Simulation summary

Task: estimate the optB86b-vdW result for RuOsMg2O8 in P2, no. 3.
Answer: density of states within about 0.4 eV of the Fermi level 0.501 states/eV per atom, spin polarisation near the Fermi level 0.14 % and largest spin moment on one atom 1.260 μB

Q: What does rev-vdW-DF2 give for MoHfGe in Pnma, no. 62?
A: The density of states within about 0.4 eV of the Fermi level is 0.468 states/eV per atom.